Formula  Space group  Theory  Calculated E_g^dir − E_g (optimally tuned hybrid) [eV]
LiSe₂Si  P1̄, #2  an optimally tuned hybrid (PBE-based, with a spin-orbit correction)  0.10
GeO₈Si₃  P3₂21, #154  an optimally tuned hybrid (PBE-based, with a spin-orbit correction)  0.06
BeGa₂N₄Si  I4̄, #82  an optimally tuned hybrid (PBE-based, with a spin-orbit correction)  0.00
AlBaO₆SrTa  P4/nmm, #129  an optimally tuned hybrid (PBE-based, with a spin-orbit correction)  0.00
As₂BaTh  P6₃/mmc, #194  an optimally tuned hybrid (PBE-based, with a spin-orbit correction)  0.04
Ca₇Mg₂Se₅Te₄  Imm2, #44  an optimally tuned hybrid (PBE-based, with a spin-orbit correction)  0.06
O₆Pb₂Ti  Pbcn, #60  an optimally tuned hybrid (PBE-based, with a spin-orbit correction)  0.00
K₃S₃Sb  P2₁3, #198  an optimally tuned hybrid (PBE-based, with a spin-orbit correction)  0.09
Ag₂In₂S₆Si  Cc, #9  an optimally tuned hybrid (PBE-based, with a spin-orbit correction)  0.00
AlCdSbSe  R3m, #160  an optimally tuned hybrid (PBE-based, with a spin-orbit correction)  0.00
Ge₈O₃₀Ta₂Zn₉  R3̄, #148  an optimally tuned hybrid (PBE-based, with a spin-orbit correction)  0.02
Cu₃Mg₂O₆Sb  C2/m, #12  an optimally tuned hybrid (PBE-based, with a spin-orbit correction)  0.00
Ag₂BaSe₄Si  I222, #23  an optimally tuned hybrid (PBE-based, with a spin-orbit correction)  0.19
Bi2O3  P42/n  an optimally tuned hybrid (PBE-based, with a spin-orbit correction)  0.27
Cd₂Li₂S₃  R3̄m, #166  an optimally tuned hybrid (PBE-based, with a spin-orbit correction)  0.18
PbSeO4  C2/c  an optimally tuned hybrid (PBE-based, with a spin-orbit correction)  0.16
Bi2O2(TeO3)  Aem2  an optimally tuned hybrid (PBE-based, with a spin-orbit correction)  0.00
GaIn₃O₆  Ia3̄, #206  an optimally tuned hybrid (PBE-based, with a spin-orbit correction)  0.07
BiO₄V  Pbcn, #60  an optimally tuned hybrid (PBE-based, with a spin-orbit correction)  0.00
Cu3PSe3S  Cm  an optimally tuned hybrid (PBE-based, with a spin-orbit correction)  0.11
sulvanite-type Cu₃Te₄V  -  an optimally tuned hybrid (PBE-based, with a spin-orbit correction)  0.31
S₄Te₂W₃  C2, #5  an optimally tuned hybrid (PBE-based, with a spin-orbit correction)  0.23
As₂Ca₆Cd₂S₅  R3̄m, #166  an optimally tuned hybrid (PBE-based, with a spin-orbit correction)  0.51
calcite-type BInO₃  -  an optimally tuned hybrid (PBE-based, with a spin-orbit correction)  0.49
CaC₃H₃Br₂  P3̄, #147  an optimally tuned hybrid (PBE-based, with a spin-orbit correction)  0.00
Al₄Ga₂O₉  P3̄c1, #165  an optimally tuned hybrid (PBE-based, with a spin-orbit correction)  0.06
AlGaSb₂  I4̄2d, #122  an optimally tuned hybrid (PBE-based, with a spin-orbit correction)  0.14
perovskite BaO₃Sn  -  an optimally tuned hybrid (PBE-based, with a spin-orbit correction)  0.38
HgK₂Te  Fm3̄m, #225  an optimally tuned hybrid (PBE-based, with a spin-orbit correction)  0.00
Al₃₂AsP₃₁  Pm, #6  an optimally tuned hybrid (PBE-based, with a spin-orbit correction)  0.12
GaS₄Tl₅  Pmmn, #59  an optimally tuned hybrid (PBE-based, with a spin-orbit correction)  0.19